rev-vdW-DF2 run on α-cristobalite SiO2(101) with 4.9 single silanols per nm², band of the symmetric C-H stretch of CH3 bonded to N (4 modes per cell) at the reacting site after the step O-H* + HfCp(NMe2)3 → O-Hf(C5H5)(NMe2)2* + HNMe2, 1.6 nm² cell (remark: such values missed their lab check in r2SCAN+rVV10; the product may have lower forms) finished: harmonic wavenumber (intensity-weighted mean) = 2871 cm-1
rev-vdW-DF2 run on otherwise H-covered Si(001)-2×1, band of the Ge-N stretch of NH2 bonded to Ge (mixed with the wag of NH2 bonded to Ge; the higher in wavenumber of 2 such; one mode per cell) at the reacting site after the step NH3(g) → NH2* + H* (at the two atoms of one dimer (bare Ge and bare Ge)), 2.4 nm² cell (remark: the product may have lower forms) finished: harmonic wavenumber = 646 cm-1